Computed values

We ran DFT (r2SCAN) on La on amorphous Al2O3 (remark: a learned potential made the glass; this method failed a lab check: effective work function on HfO₂) and found that its effective work function is 3.47 eV.
When amorphous SiO$_{2}$ with a PtRu overlayer is calculated with DFT (r2SCAN) (remark: a learned potential made the glass), the effective work function is 4.92 eV, the work function of the parted electrode is 5.16 eV and the unrelaxed work of separation is 0.441 J/m².
We ran DFT (r2SCAN) on amorphous Al$_{2}$O$_{3}$ with a Hf overlayer (remark: a learned potential made the glass; this method failed a lab check: effective work function on HfO₂) and found that its effective work function is 3.54 eV.
When amorphous Al$_{2}$O$_{3}$ with a Sr overlayer is calculated with DFT (r2SCAN) (remark: a learned potential made the glass; this method failed a lab check: effective work function on HfO₂), the effective work function is 3.34 eV.
We ran DFT (r2SCAN) on amorphous HfSiO$_{4}$ with a Pt$_{3}$Si overlayer (remark: a learned potential made the glass; this method failed a lab check: effective work function on HfO₂) and found that its effective work function is 5.16 eV.
When Ca3Pt on amorphous SiO2 is calculated with DFT (r2SCAN) (remark: a learned potential made the glass), the effective work function is 2.90 eV and the work function of the parted electrode is 2.70 eV.
When amorphous SiO$_{2}$ with an Ir$_{3}$Mg overlayer is calculated with DFT (r2SCAN) (remark: a learned potential made the glass), the effective work function is 3.95 eV, the work function of the parted electrode is 3.62 eV and the unrelaxed work of separation is 1.27 J/m².
When amorphous HfSiO$_{4}$ with an OsRh overlayer is calculated with DFT (r2SCAN) (remark: a learned potential made the glass; this method failed a lab check: effective work function on HfO₂), the effective work function is 4.87 eV.